Simulation summary

crystal  system  method  d(Ni–O) for the bond broken by the reaction [Å]  MBO of the Ni–O bond that breaks in the reaction  d(Al–C) for the bond broken by the reaction [Å]  MBO of the Al–C bond that breaks in the reaction  separation of the nickel and carbon atoms between which the reaction forms a bond [Å]  Mayer bond order of the Ni–C bond formed in the reaction
intermediate of the gas-phase ligand exchange Ni(acac)2 + Al(CH3)3 → Ni(acac)(CH3) + Al(acac)(CH3)2  triplet, with both the old and the new bonds; acac: acetylacetonate  ωB97X-D3(BJ)  2.01  0.70  2.05  0.78  2.30  0.37